First-principles data

Within r2SCAN meta-GGA, a neutral Se vacancy in Ca₄Al₂As₂Se₃ [R-3m, no. 166] (Se-rich) is found to have a defect formation energy of 5.1 eV.

Within r2SCAN0, Ca7Mg16PtF48 [Cm] is found to have a net moment of 0.0 μB per atom.